Simulation summary

[r²SCAN] La3Ir4P4 (space group Immm): cell length a = 4.106 angstrom, lattice parameter b = 4.114 angstrom, unit-cell parameter c = 24.38 angstrom
[LDA] Y6Sb2As3Te (space group P-1), neutral interstitial Te, 36-atom supercell, referenced to the pure elements (remark: doubtful: it includes the strain energy of another functional's geometry): formation energy = 1.92 eV
[HISS] MgLa2MnO6 (space group R-3), (11-20) surface, 8.2 Å film: ionization potential (IP) = 7.51 eV
[HSE06] MgAg2SiSSe3 (space group Cm): calculated energy band gap = 1.89 eV
[PBEsol] W3Mo3Pt2 (space group P-4m2): DOS within ~0.4 eV of EF = 0.802 states/eV per atom
[PBEsol] zirconium diboride, (10-11)-oriented slab, t ≈ 13 Å, outermost Zr atoms replaced with Hf: E_vac − EF = 4.39 eV
[r2SCAN+D3(BJ)] Hf2Zr2S3Se5 (space group P1), Br substituting for Se (site 4 of 5), 1 in 10: substitutional energy = -0.20 eV
[r²SCAN] Mg2YCu2Ge2(11-20) surface (space group R-3m), 6.3 Å thick (remark: doubtful: the cells may differ in a second way, such as a distortion that only some of them made, so their differences needn't come from the stated change): E_vac − EF = 4.23 eV
[r²SCAN] VW5Mo6 (space group Immm): cell length a = 4.445 angstrom, lattice parameter b = 6.289 angstrom, unit-cell parameter c = 13.36 angstrom
[MACE-MPA-0+D3(BJ) (machine-learned potential)] Zn2In4SeS7 (space group Pm): bulk modulus B = 50 GPa
[rVV10] P2Se (space group P21/m), substitutional Pb impurity at the P site (next to 3 P), substituted fraction x = 1/16: substitutional energy = 0.54 eV
[PBEsol] calcium metavanadate (space group C2/m), substitutional Te impurity at the vanadium site, 16.7% Te-doped: cell length a = 10.25 angstrom, lattice parameter b = 3.684 angstrom, unit-cell parameter c = 7.226 angstrom, doped-site bond distance d_avg, averaged over the 5 nearest neighbours = 1.982 angstrom, change in average atomic volume = 1.631 %
[r2SCAN+D3(BJ)] InSbSSe2 (space group P3m1): harmonic mean of the directional hole effective masses = 0.528 mₑ
[r²SCAN] Al2NP (space group Cm), substitutional Si impurity at the P site (site 1 of 2), substituted fraction x = 1/8: calculated energy gap between occupied and unoccupied states = 0.000 eV
[LDA] Ti10Ge3Si3 (space group Amm2), substitutional Sb impurity at the Si site (site 2 of 2), substituted fraction x = 1/6 (remark: doubtful: it includes the strain energy of another functional's geometry): substitutional energy = 0.81 eV
[r²SCAN] LiLa2ReO6 (space group P21/c), (010) surface, 8.5 Å film: CBM depth below vacuum = 4.17 eV